DFT results

bare GaP(110) surface, etch step CH2F2(g) → CH2F (on 1 P) + F (on 1 Ga) (CH2F2 breaking its C-F bond), periodic surface cell, 1.25 nm² in area
functional: transition-state theory on rev-vdW-DF2//r2SCAN+rVV10
remark: not checked against measurements
log10(rate/s⁻¹) per free site, from the gas at 1 Torr and 25 °C: -8.2
log10(rate/s⁻¹) per free site, from the gas at 1 Torr and 250 °C: -4.0
log10(rate/s⁻¹) per free site, from the gas at 1 Torr and 600 °C: -1.6
log10 of the surface reaction rate constant in s⁻¹ at 25 °C, from the adsorbed state: -1.9
log10 of the surface reaction rate constant in s⁻¹ at 250 °C, from the adsorbed state: 4.0
log10 of the surface reaction rate constant in s⁻¹ at 600 °C, from the adsorbed state: 7.1

amorphous HfO2 with 6.7 OH per nm², reaction O-Zr(C5H5)(NMe2)2* + H2O → O-Zr(C5H5)(NMe2)(OH)* + HNMe2 (co-reactant's ligand exchange; following O-H* + ZrCp(NMe2)3 → O-Zr(C5H5)(NMe2)2* + HNMe2; the grafted Zr is bonded to one O and one OH of the surface), 1.19 nm² cell
functional: transition-state theory on HSE06-D3(BJ)//r2SCAN+rVV10
remark: r2SCAN+rVV10 missed its lab check on barriers; one patch of a glass that a learned potential made
log10(r/s⁻¹) per free site from the gas at 1 Torr and 100 °C: 4.1
log10(r/s⁻¹) per free site from the gas at 1 Torr and 200 °C: 3.5
log10(r/s⁻¹) per free site from the gas at 1 Torr and 300 °C: 3.2
log10(r/s⁻¹) per free site from the gas at 1 Torr and 400 °C: 2.9
base-10 logarithm of the forward reaction rate constant (s⁻¹) from the adsorbed complex at 100 °C: 4.6
base-10 logarithm of the forward reaction rate constant (s⁻¹) from the adsorbed complex at 200 °C: 6.1

SiO$_2$(101) surface (α-cristobalite) bearing 4.9 OH/nm² as single silanols, reaction O-Zr(NMe2)3* + NH2 → O-Zr(NMe2)2(NMeCH2)* + NH3 (hydrogen abstraction by a radical; following O-H* + Zr(NMe2)4 → O-Zr(NMe2)3* + HNMe2; the grafted Zr is bonded to one O and one OH of the surface), slab model with a 1.63 nm² lateral cell
functional: transition-state theory on HSE06-D3(BJ)//r2SCAN+rVV10
remark: not checked against measurements; a lower path may exist; depends on whether the radical takes a hydrogen bond; the starting surface has a lower form
log10(rate/s⁻¹) per free site from the gas at 1 Torr, 100 °C: 3.8
log10(rate/s⁻¹) per free site from the gas at 1 Torr, 200 °C: 3.8
log10(rate/s⁻¹) per free site from the gas at 1 Torr, 300 °C: 3.8
log10(rate/s⁻¹) per free site from the gas at 1 Torr, 400 °C: 3.8

H-Ge(100) surface (2×1, 1 H on each dimer atom), etch step (*Ge)2(*GeH)Ge(NH2) + HCl(g) → (*Ge)2GeCl(NH2) + *GeH2 (HCl breaking the Ge-Ge dimer bond), simulation box with 1.28 nm² in-plane area
functional: transition-state theory on rev-vdW-DF2//r2SCAN+rVV10
remark: r2SCAN+rVV10 missed its lab check on barriers; a higher saddle may lie on the way
log10(r/s⁻¹) for barrier crossing per vacant site from the gas at 1 Torr and 250 °C: -3.7
log10(r/s⁻¹) for barrier crossing per vacant site from the gas at 1 Torr and 600 °C: -1.0

biaxially strained (+3.0%) GaN(0001) with H termination outside the reaction site, reaction NH3(g) + CH3* → NH2* + CH4(g) (exchange with a surface group; the molecule's H atom bonds to the surface group's C atom, and the rest of the molecule stays on the surface) at a surface Ga atom, H-covered to 0.75 monolayer, next to an H-covered Ga, 1.11 nm² periodic surface cell
functional: transition-state theory on RPBE//r2SCAN+rVV10
remark: not checked against measurements
log10(rate/s⁻¹) per free site from the gas at 1 Torr, 700 °C: 0.2
log10(rate/s⁻¹) per free site from the gas at 1 Torr, 900 °C: 0.6
log10(rate/s⁻¹) per free site from the gas at 1 Torr, 1100 °C: 0.9
log10 of the surface reaction rate constant in s⁻¹, starting from the adsorbed state, at 700 °C: 5.9
log10 of the surface reaction rate constant in s⁻¹, starting from the adsorbed state, at 900 °C: 7.1
log10 of the surface reaction rate constant in s⁻¹, starting from the adsorbed state, at 1100 °C: 8.0

hydrogen-terminated silicon (110) with one Si-H bond per top-layer atom, etch step (*Si)(*SiH)2SiI + HI(g) → (*SiH)2SiI2 + *SiH (HI breaking the Si-Si back bond), simulation box with 1.25 nm² in-plane area
functional: transition-state theory on rev-vdW-DF2//r2SCAN+rVV10
remark: r2SCAN+rVV10 missed its lab check on barriers
log10(r/s⁻¹) for barrier crossing per vacant site from the gas at 1 Torr and 25 °C: -31.3
log10(r/s⁻¹) for barrier crossing per vacant site from the gas at 1 Torr and 250 °C: -16.5
log10(r/s⁻¹) for barrier crossing per vacant site from the gas at 1 Torr and 600 °C: -8.5
log10 k (k in s⁻¹, reaction from the adsorbed state, 25 °C): -24.9
log10 k (k in s⁻¹, reaction from the adsorbed state, 250 °C): -8.9

clean GaSb(110), reaction Si2H6(g) → SiH3* + SiH3* (dissociative adsorption; SiH3 goes to the Sb atom and SiH3 to the Ga atom) at two bonded surface atoms (bare Ga and bare Sb), 1.58 nm² cell
functional: transition-state theory on HSE06-D3(BJ)//r2SCAN+rVV10
remark: r2SCAN+rVV10 missed its lab check on barriers
log10(rate/s⁻¹) per free site from the gas at 1 Torr, 400 °C: -3.9
log10(rate/s⁻¹) per free site from the gas at 1 Torr, 550 °C: -2.8
log10(rate/s⁻¹) per free site from the gas at 1 Torr, 700 °C: -2.0
log10 of the surface reaction rate constant in s⁻¹, starting from the adsorbed state, at 400 °C: 1.1
log10 of the surface reaction rate constant in s⁻¹, starting from the adsorbed state, at 550 °C: 3.2
log10 of the surface reaction rate constant in s⁻¹, starting from the adsorbed state, at 700 °C: 4.6

otherwise clean InAs(001)-β2(2×4), reaction AsH3(g) + CH3* → AsH2* + CH4(g) (exchange with a surface group; the molecule's H atom bonds to the surface group's C atom, and the rest of the molecule stays on the surface) at a surface In atom at the trench's edge, a neighbouring As bears H, 2.96 nm² cell
functional: transition-state theory on rev-vdW-DF2//r2SCAN+rVV10
remark: not checked against measurements
log10(rate/s⁻¹) per free site from the gas at 1 Torr, 400 °C: -2.6
log10(rate/s⁻¹) per free site from the gas at 1 Torr, 550 °C: -1.8
log10(rate/s⁻¹) per free site from the gas at 1 Torr, 700 °C: -1.1
log10 of the surface reaction rate constant in s⁻¹, starting from the adsorbed state, at 400 °C: 4.9
log10 of the surface reaction rate constant in s⁻¹, starting from the adsorbed state, at 550 °C: 6.1
log10 of the surface reaction rate constant in s⁻¹, starting from the adsorbed state, at 700 °C: 7.0

non-crystalline InGaZnO$_4$ bearing 6.9 surface OH groups per nm², reaction O-ZnMe* + H2O → O-Zn(OH)* + CH4 (co-reactant's ligand exchange; following O-H* + ZnMe2 → O-ZnMe* + CH4; the grafted Zn is bonded to two O of the surface), simulation box cross-sectional area: 1.16 nm2
functional: transition-state theory on HSE06-D3(BJ)//r2SCAN+rVV10
remark: r2SCAN+rVV10 missed its lab check on barriers; a lower path may exist; one patch of a glass that a learned potential made; the barrier may be largely the molecule's release from another site
log10(r/s⁻¹) per free site from the gas at 1 Torr and 200 °C: -4.9
log10(r/s⁻¹) per free site from the gas at 1 Torr and 300 °C: -3.9
log10(r/s⁻¹) per free site from the gas at 1 Torr and 400 °C: -3.1
base-10 logarithm of the forward reaction rate constant (s⁻¹) from the adsorbed complex at 100 °C: -6.6
base-10 logarithm of the forward reaction rate constant (s⁻¹) from the adsorbed complex at 200 °C: -2.6
base-10 logarithm of the forward reaction rate constant (s⁻¹) from the adsorbed complex at 300 °C: 0.0

6-fold site of α-AlF$_3$(01$\bar{1}$2), ligand transfer F* + BBr3 → Br* + BFBr2, which hands Br to a top Al atom (originally bonded to 6 F), periodic surface cell, 1.92 nm² in area
functional: transition-state theory on HSE06-D3(BJ)//r2SCAN+rVV10
remark: r2SCAN+rVV10 missed its lab check on barriers; the products lie above the transition state
log10(rate/s⁻¹) per free site, from the gas at 1 Torr and 250 °C: 4.3
log10(rate/s⁻¹) per free site, from the gas at 1 Torr and 350 °C: 3.7
log10 of the surface reaction rate constant in s⁻¹ at 150 °C, from the adsorbed state: 5.8
log10 of the surface reaction rate constant in s⁻¹ at 250 °C, from the adsorbed state: 7.2
log10 of the surface reaction rate constant in s⁻¹ at 350 °C, from the adsorbed state: 8.2

fluorinated wz-ZnO(10$\bar{1}$0), 11.9 F nm⁻², ligand transfer F* + SiH4 → H* + SiH3F, which hands H to a top Zn atom (originally bonded to 4 F and 1 O), periodic surface cell, 1.34 nm² in area
functional: transition-state theory on r2SCAN+rVV10
remark: this method missed its lab check on barriers; the surface is metastable, as it has a lower form
log10(rate/s⁻¹) per free site, from the gas at 1 Torr and 150 °C: -1.7
log10(rate/s⁻¹) per free site, from the gas at 1 Torr and 250 °C: -0.9
log10(rate/s⁻¹) per free site, from the gas at 1 Torr and 350 °C: -0.3
log10 of the surface reaction rate constant in s⁻¹ at 150 °C, from the adsorbed state: 4.1
log10 of the surface reaction rate constant in s⁻¹ at 250 °C, from the adsorbed state: 5.6
log10 of the surface reaction rate constant in s⁻¹ at 350 °C, from the adsorbed state: 6.5

bare GaAs(110) surface, reaction N2H4 → NHNH2* + H* (dissociative adsorption), slab model with a 1.35 nm² lateral cell
functional: transition-state theory on RPBE//r2SCAN+rVV10
remark: r2SCAN+rVV10 missed its lab check on barriers
log10(rate/s⁻¹) per free site from the gas at 1 Torr, 300 °C: -9.8
log10(rate/s⁻¹) per free site from the gas at 1 Torr, 400 °C: -8.2
log10 of the surface reaction rate constant in s⁻¹, starting from the adsorbed state, at 100 °C: -12.4
log10 of the surface reaction rate constant in s⁻¹, starting from the adsorbed state, at 200 °C: -7.3
log10 of the surface reaction rate constant in s⁻¹, starting from the adsorbed state, at 300 °C: -3.9
log10 of the surface reaction rate constant in s⁻¹, starting from the adsorbed state, at 400 °C: -1.6

otherwise clean InN(10$\bar{1}$0) surface, reaction NH3(g) + CH3* → NH2* + CH4(g) (exchange with a surface group; the molecule's H atom bonds to the surface group's C atom, and the rest of the molecule stays on the surface) at a surface In atom, H* on an N next to the site, 1.61 nm² cell
functional: transition-state theory on rev-vdW-DF2//r2SCAN+rVV10
remark: not checked against measurements; the barrier may be largely the molecule's release from another site
log10(rate/s⁻¹) per free site from the gas at 1 Torr, 400 °C: 1.3
log10(rate/s⁻¹) per free site from the gas at 1 Torr, 550 °C: 1.4
log10(rate/s⁻¹) per free site from the gas at 1 Torr, 700 °C: 1.6
log10 of the surface reaction rate constant in s⁻¹, starting from the adsorbed state, at 400 °C: 2.8
log10 of the surface reaction rate constant in s⁻¹, starting from the adsorbed state, at 550 °C: 4.6
log10 of the surface reaction rate constant in s⁻¹, starting from the adsorbed state, at 700 °C: 5.9

β-Si$_3$N$_4$(0001) surface with 6.0 NH$_2$/nm² and 6.0 NH/nm², reaction Al-N-H* + Si2Cl6 → Al-N-Si(SiCl3)Cl2* + HCl (next cycle's ligand exchange; following N-H* + AlMe3 → N-AlMe2* + CH4 and then N-AlMe2* + NH3 → N-AlMe(NH2)* + CH4 and then N-AlMe(NH2)* + NH3 → N-Al(NH2)2* + CH4; the grafted Al is bonded to one N and two NH2 of the surface; SiCl3 = trichlorosilyl), simulation box cross-sectional area: 1.50 nm2
functional: transition-state theory on rev-vdW-DF2//r2SCAN+rVV10
remark: r2SCAN+rVV10 missed its lab check on barriers; a higher saddle may lie on the way
log10(r/s⁻¹) per free site from the gas at 1 Torr and 300 °C: 1.5
log10(r/s⁻¹) per free site from the gas at 1 Torr and 400 °C: 1.3
base-10 logarithm of the forward reaction rate constant (s⁻¹) from the adsorbed complex at 100 °C: -4.5
base-10 logarithm of the forward reaction rate constant (s⁻¹) from the adsorbed complex at 200 °C: -0.6
base-10 logarithm of the forward reaction rate constant (s⁻¹) from the adsorbed complex at 300 °C: 1.9
base-10 logarithm of the forward reaction rate constant (s⁻¹) from the adsorbed complex at 400 °C: 3.7

chlorine-passivated Si$_{0.5}$Ge$_{0.5}$(100)-2×1 surface with a single Cl bonded to every dimer atom, etch step H(g) → H (on the site's neighbour Si), with the surface's Si-Si parted (the first reaction of H• near the Ge-Si back bond of (*Ge)(*Si)(*SiCl)GeCl), near the site: one Si that starts bonded to Si at 2.35, Si at 2.37, Si at 2.38 and Ge at 2.41 Å, 1.22 nm² cell
functional: transition-state theory on r2SCAN+rVV10
remark: this method missed its lab check on barriers; another bond may react more easily; one random arrangement of the alloy; semilocal DFT tends to lower or remove radicals' barriers; the saddle may be that of another motion
log10(r/s⁻¹) for barrier crossing per vacant site from the gas at 1 Torr and 25 °C: 5.6
log10(r/s⁻¹) for barrier crossing per vacant site from the gas at 1 Torr and 250 °C: 5.5
log10(r/s⁻¹) for barrier crossing per vacant site from the gas at 1 Torr and 600 °C: 5.4

β-ZrF$_4$(100) plus one ZrF$_4$ formula unit, ligand transfer F* + SiCl3(CH3) → Cl* + SiFCl2(CH3), which hands Cl to the added Zr atom (originally bonded to 6 F), periodic surface cell, 1.54 nm² in area
functional: transition-state theory on ωB97M-V//r2SCAN+rVV10
remark: r2SCAN+rVV10 missed its lab check on barriers
log10(rate/s⁻¹) per free site, from the gas at 1 Torr and 150 °C: -2.2
log10(rate/s⁻¹) per free site, from the gas at 1 Torr and 250 °C: -1.9
log10(rate/s⁻¹) per free site, from the gas at 1 Torr and 350 °C: -1.6
log10 of the surface reaction rate constant in s⁻¹ at 150 °C, from the adsorbed state: 4.4
log10 of the surface reaction rate constant in s⁻¹ at 250 °C, from the adsorbed state: 5.8
log10 of the surface reaction rate constant in s⁻¹ at 350 °C, from the adsorbed state: 6.8

(10$\bar{1}$0) surface of AlN with one OH group on each outermost aluminum atom and one hydrogen atom on each outermost nitrogen atom, reaction O-H* + TiCl4 → O-TiCl3* + HCl (first ligand exchange), simulation box cross-sectional area: 0.93 nm2
functional: transition-state theory on rev-vdW-DF2//r2SCAN+rVV10
remark: r2SCAN+rVV10 missed its lab check on barriers; a higher saddle may lie on the way; other bonds change too
log10(r/s⁻¹) per free site from the gas at 1 Torr and 400 °C: 4.1
base-10 logarithm of the forward reaction rate constant (s⁻¹) from the adsorbed complex at 100 °C: 1.3
base-10 logarithm of the forward reaction rate constant (s⁻¹) from the adsorbed complex at 200 °C: 3.7
base-10 logarithm of the forward reaction rate constant (s⁻¹) from the adsorbed complex at 300 °C: 5.2
base-10 logarithm of the forward reaction rate constant (s⁻¹) from the adsorbed complex at 400 °C: 6.3

H/Ge(001)-(2×1), reaction SnH4(g) + H* → SnH3* + H2(g) (exchange with a surface group; the two bonds swap partners) at a surface Sn atom next to Ge, slab model with a 2.56 nm² lateral cell
functional: transition-state theory on ωB97M-V//r2SCAN+rVV10
remark: not checked against measurements
log10(rate/s⁻¹) per free site from the gas at 1 Torr, 300 °C: -10.2
log10(rate/s⁻¹) per free site from the gas at 1 Torr, 400 °C: -8.2
log10(rate/s⁻¹) per free site from the gas at 1 Torr, 500 °C: -6.7
log10 of the surface reaction rate constant in s⁻¹, starting from the adsorbed state, at 300 °C: -2.9
log10 of the surface reaction rate constant in s⁻¹, starting from the adsorbed state, at 400 °C: -0.7
log10 of the surface reaction rate constant in s⁻¹, starting from the adsorbed state, at 500 °C: 1.0

otherwise clean InP(110) surface, reaction AsH3(g) + Cl* → AsH2* + HCl(g) (exchange with a surface group; the molecule's H atom bonds to the surface group's Cl atom, and the rest of the molecule stays on the surface) at a surface In atom, H* on an P next to the site, 1.47 nm² cell
functional: transition-state theory on rev-vdW-DF2//r2SCAN+rVV10
remark: not checked against measurements; the barrier may be largely the molecule's release from another site; the products lie above the transition state; the saddle may be that of another motion
log10(rate/s⁻¹) per free site from the gas at 1 Torr, 400 °C: -0.5
log10(rate/s⁻¹) per free site from the gas at 1 Torr, 550 °C: 0.2
log10(rate/s⁻¹) per free site from the gas at 1 Torr, 700 °C: 0.7
log10 of the surface reaction rate constant in s⁻¹, starting from the adsorbed state, at 400 °C: 5.1
log10 of the surface reaction rate constant in s⁻¹, starting from the adsorbed state, at 550 °C: 6.5
log10 of the surface reaction rate constant in s⁻¹, starting from the adsorbed state, at 700 °C: 7.6

otherwise H-covered diamond(001)-2×1, reaction C2H2(g) → C2H2* (addition to dangling bonds; one C atom bonds to the bare site) at a bare C atom, H* on an C next to the site, 1.01 nm² cell
functional: transition-state theory on ωB97M-V//r2SCAN+rVV10
remark: r2SCAN+rVV10 missed its lab check on barriers
log10(rate/s⁻¹) per free site from the gas at 1 Torr, 700 °C: 2.9
log10(rate/s⁻¹) per free site from the gas at 1 Torr, 900 °C: 3.0
log10(rate/s⁻¹) per free site from the gas at 1 Torr, 1100 °C: 3.2

amorphous HfF4, ligand transfer F* + SiHCl(CH3)2 → H* + SiFCl(CH3)2, which hands H to a top Hf atom (originally bonded to 6 F), 1.39 nm² cell
functional: transition-state theory on HSE06-D3(BJ)//r2SCAN+rVV10
remark: r2SCAN+rVV10 missed its lab check on barriers; one site of one small amorphous model; the products lie above the transition state
log10(rate/s⁻¹) per free site, from the gas at 1 Torr and 150 °C: -6.0
log10(rate/s⁻¹) per free site, from the gas at 1 Torr and 250 °C: -4.9
log10(rate/s⁻¹) per free site, from the gas at 1 Torr and 350 °C: -4.2
log10 of the surface reaction rate constant in s⁻¹ at 150 °C, from the adsorbed state: -2.6
log10 of the surface reaction rate constant in s⁻¹ at 250 °C, from the adsorbed state: 0.1
log10 of the surface reaction rate constant in s⁻¹ at 350 °C, from the adsorbed state: 2.0

(111)-oriented aluminum with a clean surface, etch step CF4(g) → CF2 (on 1 Al) + 2 F (each on 1 Al) (CF4 breaking its C-F bond), periodic surface cell, 1.10 nm² in area
functional: transition-state theory on RPBE//r2SCAN+rVV10
remark: not checked against measurements
log10(rate/s⁻¹) per free site, from the gas at 1 Torr and 25 °C: -18.8
log10(rate/s⁻¹) per free site, from the gas at 1 Torr and 250 °C: -9.1
log10(rate/s⁻¹) per free site, from the gas at 1 Torr and 600 °C: -3.7

amorphous Si$_2$N$_2$O with NH$_2$, OH and NH surface densities of 1.7, 3.4 and 3.4 nm⁻², respectively, etch step (*NH)(*O)Si(OH)2 + H2O(g) → (*NH)Si(OH)3 + *OH (H2O breaking the Si-O back bond, with a neighbouring group of the surface as the proton's relay; once the site has reacted with 1 H2O), four-coordinate Si site, Si-O = 1.62/1.63/1.66 Å and Si-N = 1.71 Å in the initial state, 1.66 Å bond dissociates, 1.18 nm² periodic cell
functional: transition-state theory on r2SCAN+rVV10
remark: this method missed its lab check on barriers; its edge-sharing tetrahedra may be unusually reactive; one patch of a glass that a learned potential made; one site of one small amorphous model; the surface is metastable, as it has a lower form
log10(r/s⁻¹) for barrier crossing per vacant site from the gas at 1 Torr and 250 °C: -10.9
log10(r/s⁻¹) for barrier crossing per vacant site from the gas at 1 Torr and 600 °C: -5.8
log10 k (k in s⁻¹, reaction from the adsorbed state, 25 °C): -21.5
log10 k (k in s⁻¹, reaction from the adsorbed state, 250 °C): -7.2
log10 k (k in s⁻¹, reaction from the adsorbed state, 600 °C): 0.4

fluorinated ($\bar{1}$11) surface of monoclinic ZrO$_2$ with 18.0 F atoms per nm², ligand transfer F* + Ga(CH3)3 → CH3* + GaF(CH3)2, which hands CH3 to a top Zr atom (originally bonded to 5 F and 3 O), periodic surface cell, 1.33 nm² in area
functional: transition-state theory on r2SCAN+rVV10
remark: this method missed its lab check on barriers; a lower path may exist; the products lie above the transition state; the starting site has a lower form; the surface is metastable, as it has a lower form
log10(rate/s⁻¹) per free site, from the gas at 1 Torr and 150 °C: -2.1
log10(rate/s⁻¹) per free site, from the gas at 1 Torr and 250 °C: -1.8
log10(rate/s⁻¹) per free site, from the gas at 1 Torr and 350 °C: -1.5
log10 of the surface reaction rate constant in s⁻¹ at 150 °C, from the adsorbed state: 3.9
log10 of the surface reaction rate constant in s⁻¹ at 250 °C, from the adsorbed state: 5.3
log10 of the surface reaction rate constant in s⁻¹ at 350 °C, from the adsorbed state: 6.3